Compound, Space group, System, Theory, Remark, Result
Ni₂PtCo₃Fe₄, P4mm, -, EAM (force field), -, lowest zone-centre optic mode frequency (negative when imaginary) 74.23 1/cm
Ca6ZnAl, I4/mmm, "(100) surface, 10.5 Å film", DFT (PBEsol), -, work function Φ 3.0 eV
CuRu₂NbTa₂ (110) surface, P4mm, 6.4 Å thin film, r2SCAN meta-GGA, -, work function Φ 4.4 eV
Pt₂SrSi (112̄0) surface, P6₂22, 4.1 Å thin film, PET-OMAD-S (machine-learned potential), -, surface energy 1.3 J/m^2
Pt₂La₂SbP, P3m1, "neutral P_Pt defect (next to 3 Sb), 24 atoms per supercell, pure elements as reference", PET-OMAD-S (machine-learned potential), -, ΔEf 1.3 eV
SnGaAg₂Ba (100) surface, P4/nmm, 9.5 Å thin film, r2SCAN meta-GGA, -, D(E) averaged from about 0.2 eV below to about 0.2 eV above EF 0.492 states/eV per atom
Zn₅Hf₄Ca (110) surface, P4/mmm, 9.4 Å thin film, DFT (PBEsol), -, work function Φ 4.0 eV
Pt6Cu5Al, Cmmm, "(010) surface, 17.6 Å film", MACE-MPA-0 (machine-learned potential), -, surface energy 1.7 J/m^2
rhombohedral TiBaO₃, -, "Mo_Ti defect, on 1 of 7 sublattice sites", r2SCAN meta-GGA, -, energy of substitution 4.2 eV
CaLa4Te5, I4/mmm, -, MS-PBEl, -, D(E) averaged from about 0.4 eV below to about 0.4 eV above EF 0.577 states/eV per atom
BiSn₃Ag₄Ba₂, P4̄m2, -, HSE06 hybrid DFT, -, D(E) averaged from about 0.4 eV below to about 0.4 eV above EF 0.395 states/eV per atom
Sn₅Cu₃Au₃Pd, Cm, "neutral V_Sn defect (site 1 of 5), 36 atoms per supercell, pure elements as reference", r2SCAN+SOC, doubtful: it includes the strain energy of another functional's geometry, ΔEf 1.4 eV
ZnAs₂ (001) surface, P2₁/c, 3.9 Å thin film, HSE06 hybrid DFT, -, electron affinity χ 4.4 eV
Au₃BaSi (112̄0) surface, R3m, 6.8 Å thin film, HSE03, doubtful: it includes the strain energy of another functional's geometry, surface energy 0.8 J/m^2
TaGaO₄ (100) surface, C2/m, 12.0 Å thin film, HSE06 hybrid DFT, -, ionization energy 5.6 eV
CrRh2, P63/mmc, -, DFT-LDA, doubtful: it includes the strain energy of another functional's geometry, ΔEf -0.1 eV/atom